DFT results

[LDA on r2SCAN+rVV10 geometries] freestanding ZrO2 membrane with (001) faces and 4 cation layers, derived from the antipolar orthorhombic Pbca polymorph, indexed with a = 10.1 Å, b = 5.3 Å, c = 5.1 Å, no adsorbates (remark: not checked against measurements; it may have no barrier to the lower form; only metastable): specific surface energy (mean of both faces) = 1.91 J/m², ΔE_tot w.r.t. the bulk P21/c phase = 816.3 meV per cation, magnitude of the vacuum-level offset between the two faces = 0.00 eV
[r2SCAN+rVV10] substrate-free HfO2 film 6 cation layers thick, cut parallel to the (110) plane of the tetragonal P42/nmc crystal, orientation given for a 3.6 × 3.6 × 5.2 Å bulk cell, each surface carrying 2 adsorbed HF per 26 Å² (remark: not checked against measurements; it may have no barrier to the lower form; only metastable): specific surface energy (mean of both faces, relative to the crystal and free HF at 0 K) = -1.04 J/m², E_form from bulk monoclinic P21/c and free molecular HF at 0 K = -154.1 meV per cation, E_rel with respect to the lowest minimum located for this film = 52 meV per cation
[r2SCAN+rVV10] substrate-free Hf0.5Zr0.5O2 film 6 cation layers thick, cut parallel to the (001) plane of the tetragonal P42/nmc crystal, orientation given in the axes of a 3.6 × 3.6 × 5.2 Å cell, Hf planes alternating with Zr planes, 2 NH3 per surface, in-plane cell area 26 Å² (remark: not checked against measurements; it may have no barrier to the lower form; only metastable): specific surface energy (mean of both faces, relative to the crystal and free NH3 at 0 K) = 0.56 J/m², E_form from bulk monoclinic P21/c and free molecular NH3 at 0 K = 243.7 meV per cation, [E(slab + n NH3) − E(bare slab) − n E(NH3)]/n = -0.914 eV, E_rel with respect to the lowest minimum located for this film = 85 meV per cation
[PBEsol on r2SCAN+rVV10 geometries] substrate-free ultrathin film of anatase-type TiO2 (parent space group I41/amd, (101) orientation, 4 cation layers), cell: 2×1, cell area: 39 Å², HF uptake: 2 per face per cell (remark: not checked against measurements): specific surface energy (mean of both faces, relative to the crystal and free HF at 0 K) = -0.42 J/m², [E(slab + n HF) − E(bare slab) − n E(HF)]/n = -1.207 eV
[r2SCAN+rVV10] freestanding corundum-type Al2O3 (α phase, R-3c) nanosheet with (11-20) faces and a thickness of 6 cation layers, orientation given for a 4.8 × 4.8 × 13.0 Å bulk cell, each surface carrying 2 adsorbed H2O per 36 Å² (remark: this method missed its lab check): specific surface energy (mean of both faces, relative to the crystal and free H2O at 0 K) = 0.56 J/m², [E(slab + n H2O) − E(bare slab) − n E(H2O)]/n = -2.186 eV